First-principles data

α-cristobalite SiO2(101) with 4.9 single silanols per nm², reaction O-H* + Ni(dmamp)2 → O-Ni(dmamp)* + Hdmamp (first ligand exchange; dmamp = 1-dimethylamino-2-methyl-2-propoxo), 1.63 nm² cell
functional: transition-state theory on rev-vdW-DF2//r²SCAN+rVV10
remark: r2SCAN+rVV10 missed its lab check on barriers; a higher saddle may lie on the way; a lower path may exist; a spin crossing wasn't calculated; the products lie above the transition state
log10(k/s⁻¹) from the adsorbed state at 100 °C: -1.2
log10(k/s⁻¹) from the adsorbed state at 200 °C: 1.8
log10(k/s⁻¹) from the adsorbed state at 300 °C: 3.7
log10(k/s⁻¹) from the adsorbed state at 400 °C: 5.1